DFT results

With PBE, we obtain for manganese (Mn) [P6/mmm] a highest magnetic moment on any atom of 1.30 μ_B, a magnetic polarization J of 0.00 T, an absolute value of the spin polarization at EF of 0.0 % and an energy of the lowest non-ferromagnetic order relative to the ferromagnetic state of -1 meV per magnetic atom. When Mn (α, I-43m) is measured, the ordered moment is 1.9 μB (for Mn, site I, low temperature).
With PBE, we obtain for potassium tetrafluoromanganate(III) (KMnF4) [P2_1/c] a highest magnetic moment on any atom of 3.14 μ_B, a magnetic polarization J of 0.50 T and an energy of the lowest non-ferromagnetic order relative to the ferromagnetic state of 0.0 meV per magnetic atom. Experimentally, KMnF4 (phase not stated) has an ordered moment of 3.06 μB (for Mn, 1.6 K, neutron powder diffraction).